The reaction Si-H* + Hf(NEtMe)4 → Si-Hf(NEtMe)3* + HNEtMe (Hf(NEtMe)4 = tetrakis(ethylmethylamido)hafnium) on Si(100)-2×1:H, with a single H on every dimer atom (1.18 nm² supercell) was studied in optB88-vdW//r²SCAN+rVV10 (remark: r2SCAN+rVV10 missed its lab check on barriers; crowded by its periodic images), where its activation barrier (from the adsorbed state) equals 0.61 eV and its transition-state energy (relative to the separated reactants) equals -0.45 eV.
The reaction MoOCl4 → MoOCl2* + Cl* + Cl* (in which further bonds part too, opening one of the surface's Si-O bonds) on dehydrated amorphous SiO₂ with 1.4 free OH groups per nm² and strained, exposed Si atoms (1.45 nm² supercell) was studied in rev-vdW-DF2//r²SCAN+rVV10 (remark: r2SCAN+rVV10 missed its lab check on barriers; a lower path may exist; one patch of a glass that a learned potential made; the slab has a lower form), where its activation barrier (from the adsorbed state) equals 0.02 eV and its transition-state energy (relative to the separated reactants) equals -0.69 eV.